With GGA-PBEsol, we obtain for a neutral vacancy on the Ge sublattice (V_{Ge}) (next to 1 Ge and 3 Si) in monoclinic Ge3Si5 (C2/c) (32-atom cell) (remark: doubtful) a net spin moment of the cell of 0.222 μB and a largest spin moment on one atom of 0.047 μB.